First-principles data

According to DFT-r2SCAN, Mg2CdHgS2Se2 in Pmm2 (+3% biaxial strain in the (010) plane) (remark: without LO-TO splitting) has a highest zone-center phonon frequency of 303 cm-1. According to r²SCAN+rVV10, CsRbNiO2 (cesium rubidium nickel oxide) in Cmcm, #63 has a largest spin moment on one atom of 1.312 μB and an energy of mixing from Cs2NiO2 and Rb2NiO2 in the I4/mmm structure of 8.916 meV/atom. According to DFT-r2SCAN, the Ti-Ru compound TiRu5 in Cmmm, #65 has a lattice constant a of 3.785 Å, a lattice constant b of 11.77 Å, a lattice constant c of 3.768 Å, a density of 10.95 g/cm³ and a mean distance to the nearest neighbour of 2.613 Å. At the CHGNet 0.3.0 (machine-learned potential) level, chalcopyrite silver indium sulfide (strained +4.5% in shear between [100] and [001]) shows a lowest optical phonon at the zone centre (negative if imaginary) of 24.59 cm⁻¹.